1. (101)-oriented α-cristobalite SiO$_2$ with 4.9 single surface silanol groups per square nanometer, etch step (*O)3Si(SH) + HF(g) + H2O(g) → (*O)2SiF(SH) + *OH + H2O(g) (HF breaking the Si-O back bond, with H2O as the proton's relay), lateral cell size: 1.63 nm²: RPBE//r2SCAN+rVV10 (remark: not checked against measurements) co-adsorption energy of both molecules before reaction (negative if bound) -0.78 eV, reaction energy (from the separated reactants to the separated products) 1.03 eV, reaction energy (from the separated reactants to the separated products, at the best site found) -0.08 eV, reaction energy (from the separated reactants to the adsorbed products, before desorption) 0.81 eV
2. (100) silicon with a 2×1 dimer reconstruction and every dimer atom singly Cl-terminated, etch step (*Si)2(*SiCl)SiCl + H2O(g) + H2O(g) → (*Si)2(*SiCl)Si(OH) + HCl(g) + H2O(g) (H2O replacing Cl, with a second H2O as the proton's relay), lateral cell size: 1.18 nm²: rev-vdW-DF2//r2SCAN+rVV10 (remark: not checked against measurements) co-adsorption energy of both molecules before reaction (negative if bound) -0.52 eV, reaction energy (from the separated reactants to the separated products) 0.15 eV, reaction energy (from the separated reactants to the adsorbed products, before desorption) -0.62 eV, desorption energy of both gaseous products 0.77 eV